Simulation summary

According to PBEsol on HSE06 geometries, tantalum on the hafnium site in polar orthorhombic HfO2 (Pca2_1, #29) (charge -1, spin 1, about C1 symmetry, nucleus: Ta with 7 O at 2.12 to 2.31 Å, part of the defect and with the most spin) (remark: transition-metal guests' couplings missed their lab check; the electron may be partly the host's own; the orbital term is left out, and may be large; the isotropic part lacks core polarization) has an axial ¹⁸¹Ta hyperfine coupling b (A∥ = a + 2b) of 14.7 MHz.